| crystal | symmetry | method | energy above hull (E_hull) [meV/atom] | atomization energy per atom [eV per atom] | crystal density [g/cm^3] |
|---|---|---|---|---|---|
| C30H22Fe2N4O4 | P-1 | r²SCAN+rVV10 | 278 | 5.26 | 1.71 |